First-principles data

We ran GLLB-SC on sodium metagermanate (Na$_{2}$GeO$_{3}$) in Cmc2$_{1}$ (biaxially strained by -3% in the (001) plane) (remark: doubtful) and found that its hole effective mass (harmonic mean over directions) is 3.671 m_0.
We ran DFT-PBEsol on Nb$_{2}$SnBa$_{3}$O$_{9}$ in P$\bar{3}$m1 (strained +1.5% in shear between [11$\bar{2}$0] and [1$\bar{1}$00]) and found that its hole effective mass (harmonic mean over directions) is 0.493 m_0, its strain energy is 0.644 meV atom⁻¹ and its shear stress σ$_{s}$ is 0.895 GPa.
We ran DFT-PBE on BiCdBaF in P4/nmm (remark: doubtful: the gap is so narrow that the bands may be inverted) and found that its hole effective mass (harmonic mean over directions) is 0.210 m_0.
When AlRhLi$_{2}$O$_{4}$ in P$\bar{3}$m1 is calculated with WC (remark: doubtful), the hole effective mass (harmonic mean over directions) is 5.452 m_0.
When Ge3Si3N8 in Cc (+1% biaxial strain in the (100) plane) is calculated with r2SCAN+D3(BJ)-ATM (remark: doubtful), the hole effective mass (harmonic mean over directions) is 1.553 m_0.
When GaSc$_{2}$YN$_{4}$ in P4/mmm ((001)-plane biaxial strain: +1.5%, cell clamped out of plane) is calculated with DFT-PBE, the hole effective mass (harmonic mean over directions) is 0.352 m_0, the strain energy is 5.964 meV atom⁻¹ and the average in-plane normal stress (+ tensile, − compressive) is 5.208 GPa.
When ordered Mg$_{0.5}$Zn$_{0.5}$SiN$_{2}$ in P2$_{1}$ is calculated with DFT-PBEsol, the hole effective mass (harmonic mean over directions) is 1.290 m_0.
When SnZnO$_{2}$ in P4mm is calculated with DFT (LDA), the hole effective mass (harmonic mean over directions) is 1.173 m_0.